Calculated properties

formula, space group, method, result
CaTaNbO6, #163, r2SCAN, Ta 5d PDOS per atom integrated over occupied states 2.3; Ta 5d-band center vs. VBM (occupied states) -3.35 eV; Nb 4d PDOS per atom integrated over occupied states 2.5; Nb 4d-band center vs. VBM (occupied states) -3.40 eV; O 2p PDOS per atom integrated over occupied states 4.9; O 2p-band center vs. VBM (occupied states) -1.85 eV
C6H5NO2S3, #14, r2SCAN+rVV10, N 2p PDOS per atom integrated over occupied states 3.1; N 2p-band center vs. VBM (occupied states) -6.51 eV; S 3p PDOS per atom integrated over occupied states 3.8; S 3p-band center vs. VBM (occupied states) -4.22 eV
Sr2CeTaO6, P21/c, r2SCAN+U, Ce 5d PDOS per atom integrated over occupied states 1.2; Ce 5d-band center vs. VBM (occupied states) -5.23 eV; Ce 4f PDOS per atom integrated over occupied states 1.2; Ce 4f-band center vs. VBM (occupied states) -0.49 eV; Ta 5d PDOS per atom integrated over occupied states 2.3; Ta 5d-band center vs. VBM (occupied states) -6.10 eV
Y2AuZn, #123, r2SCAN, Y 4d PDOS per atom integrated over occupied states 2.3; centroid of the occupied Y 4d PDOS (E_F = 0) -2.19 eV; Au 5d PDOS per atom integrated over occupied states 9.6; centroid of the occupied Au 5d PDOS (E_F = 0) -5.07 eV; Zn 3d PDOS per atom integrated over occupied states 9.9; centroid of the occupied Zn 3d PDOS (E_F = 0) -7.33 eV
TiAu4, #71, r2SCAN, Ti 3d PDOS per atom integrated over occupied states 2.9; centroid of the occupied Ti 3d PDOS (E_F = 0) -2.12 eV; Au 5d PDOS per atom integrated over occupied states 9.7; centroid of the occupied Au 5d PDOS (E_F = 0) -4.79 eV
PbTcO4I, #12, r2SCAN+rVV10, Pb 6s PDOS per atom integrated over occupied states 1.9; Pb 6s-band center vs. VBM (occupied states) -6.63 eV; Pb 6p PDOS per atom integrated over occupied states 1.1; Pb 6p-band center vs. VBM (occupied states) -3.62 eV; Tc 4d PDOS per atom integrated over occupied states 4.2; Tc 4d-band center vs. VBM (occupied states) -6.34 eV
Y6AgGa2, Immm, r2SCAN, Ga 4p PDOS per atom integrated over occupied states 2.6; centroid of the occupied Ga 4p PDOS (E_F = 0) -1.67 eV
SrNi2Ir, Pmmn, r2SCAN, Ni 3d PDOS per atom integrated over occupied states 8.9; centroid of the occupied Ni 3d PDOS (E_F = 0) -1.89 eV; Ir 5d PDOS per atom integrated over occupied states 8.2; centroid of the occupied Ir 5d PDOS (E_F = 0) -2.92 eV
CaPtGa2Al, Imm2, r2SCAN, Pt 5d PDOS per atom integrated over occupied states 9.1; centroid of the occupied Pt 5d PDOS (E_F = 0) -3.79 eV; Ga 4s PDOS per atom integrated over occupied states 1.2; centroid of the occupied Ga 4s PDOS (E_F = 0) -6.60 eV; Ga 4p PDOS per atom integrated over occupied states 2.4; centroid of the occupied Ga 4p PDOS (E_F = 0) -3.18 eV
La4N2Te2S, C2/m, r2SCAN+rVV10, La 5d PDOS per atom integrated over occupied states 1.7; La 5d-band center vs. VBM (occupied states) -2.45 eV; La 4f PDOS per atom integrated over occupied states 0.2; La 4f-band center vs. VBM (occupied states) -1.34 eV; N 2p PDOS per atom integrated over occupied states 3.8; N 2p-band center vs. VBM (occupied states) -1.49 eV
BeB2H6, #72, r2SCAN+rVV10, B 2p PDOS per atom integrated over occupied states 2.7; B 2p-band center vs. VBM (occupied states) -2.15 eV; H 1s PDOS per atom integrated over occupied states 0.9; H 1s-band center vs. VBM (occupied states) -3.31 eV
Th2OsPt3Si4, #115, r2SCAN, Th 6d PDOS per atom integrated over occupied states 2.9; centroid of the occupied Th 6d PDOS (E_F = 0) -3.08 eV; Th 5f PDOS per atom integrated over occupied states 0.6; centroid of the occupied Th 5f PDOS (E_F = 0) -2.20 eV; Os 5d PDOS per atom integrated over occupied states 7.1; centroid of the occupied Os 5d PDOS (E_F = 0) -2.90 eV
RbNa2Mn3(P2O7)2Cl, #15, r2SCAN+U, O 2p PDOS per atom integrated over occupied states 5.1; O 2p-band center vs. VBM (occupied states) -3.99 eV; Cl 3p PDOS per atom integrated over occupied states 5.7; Cl 3p-band center vs. VBM (occupied states) -2.85 eV
Ti2TaCo, P4/mmm, r2SCAN, Ti 3d PDOS per atom integrated over occupied states 2.9; centroid of the occupied Ti 3d PDOS (E_F = 0) -1.90 eV; Ta 5d PDOS per atom integrated over occupied states 4.2; centroid of the occupied Ta 5d PDOS (E_F = 0) -1.91 eV; Co 3d PDOS per atom integrated over occupied states 7.8; centroid of the occupied Co 3d PDOS (E_F = 0) -2.54 eV
Ag5HgCl12, #2, r2SCAN+rVV10, Ag 4d PDOS per atom integrated over occupied states 9.5; Ag 4d-band center vs. VBM (occupied states) -3.28 eV; Hg 5d PDOS per atom integrated over occupied states 10; Hg 5d-band center vs. VBM (occupied states) -5.68 eV; Cl 3p PDOS per atom integrated over occupied states 5.4; Cl 3p-band center vs. VBM (occupied states) -2.46 eV
Pd2Pt2Sn, #12, r2SCAN, Sn 5p PDOS per atom integrated over occupied states 2.6; centroid of the occupied Sn 5p PDOS (E_F = 0) -4.60 eV
Mg2Pd4SnBi, #166, r2SCAN, Pd 4d PDOS per atom integrated over occupied states 9.5; centroid of the occupied Pd 4d PDOS (E_F = 0) -3.24 eV; Sn 5s PDOS per atom integrated over occupied states 1.4; centroid of the occupied Sn 5s PDOS (E_F = 0) -8.33 eV; Sn 5p PDOS per atom integrated over occupied states 3.1; centroid of the occupied Sn 5p PDOS (E_F = 0) -3.77 eV
CsCu2TcI8, #12, r2SCAN+U+rVV10, Cs 5p PDOS per atom integrated over occupied states 6.0; Cs 5p-band center vs. VBM (occupied states) -8.27 eV; Cu 3d PDOS per atom integrated over occupied states 9.8; Cu 3d-band center vs. VBM (occupied states) -2.49 eV; Tc 4d PDOS per atom integrated over occupied states 5.6; Tc 4d-band center vs. VBM (occupied states) -3.07 eV
BiCu2O2(AsO4), Pnma, r2SCAN+U, Bi 6s PDOS per atom integrated over occupied states 1.8; Bi 6s-band center vs. VBM (occupied states) -8.05 eV; Bi 6p PDOS per atom integrated over occupied states 1.3; Bi 6p-band center vs. VBM (occupied states) -3.48 eV; Cu 3d PDOS per atom integrated over occupied states 9.2; Cu 3d-band center vs. VBM (occupied states) -3.43 eV
CuAlOTe, #129, r2SCAN, Cu 3d PDOS per atom integrated over occupied states 9.7; centroid of the occupied Cu 3d PDOS (E_F = 0) -3.45 eV; Al 3p PDOS per atom integrated over occupied states 0.9; centroid of the occupied Al 3p PDOS (E_F = 0) -5.42 eV; O 2p PDOS per atom integrated over occupied states 5.1; centroid of the occupied O 2p PDOS (E_F = 0) -7.23 eV
Fr2CrI4, I4/mmm, r2SCAN+U+rVV10, Cr 3d PDOS per atom integrated over occupied states 4.7; centroid of the occupied Cr 3d PDOS (E_F = 0) -2.42 eV; I 5p PDOS per atom integrated over occupied states 5.6; centroid of the occupied I 5p PDOS (E_F = 0) -2.72 eV
La2YTaO7, #63, r2SCAN, La 5d PDOS per atom integrated over occupied states 1.1; La 5d-band center vs. VBM (occupied states) -2.53 eV; La 4f PDOS per atom integrated over occupied states 0.2; La 4f-band center vs. VBM (occupied states) -1.36 eV; Y 4d PDOS per atom integrated over occupied states 1.1; Y 4d-band center vs. VBM (occupied states) -2.18 eV
RbTlCoI4, #11, r2SCAN+U+rVV10, Rb 4p PDOS per atom integrated over occupied states 6.0; Rb 4p-band center vs. VBM (occupied states) -9.90 eV; Tl 6s PDOS per atom integrated over occupied states 2.0; Tl 6s-band center vs. VBM (occupied states) -3.87 eV; Tl 6p PDOS per atom integrated over occupied states 0.9; Co 3d PDOS per atom integrated over occupied states 7.4
C4H12N2O9SU, C2/m, r2SCAN+rVV10, N 2p PDOS per atom integrated over occupied states 2.1; N 2p-band center vs. VBM (occupied states) -6.09 eV; H 1s PDOS per atom integrated over occupied states 0.6; H 1s-band center vs. VBM (occupied states) -3.95 eV; U 6d PDOS per atom integrated over occupied states 1.7; U 6d-band center vs. VBM (occupied states) -3.49 eV